Simulation summary

hexagonal ScPd₂Al₃ (#191) by DFT (PBEsol) => cell volume per atom 16 Å³/atom
tetragonal BaAgSn (#129) by HSEsol => cell volume per atom 31 Å³/atom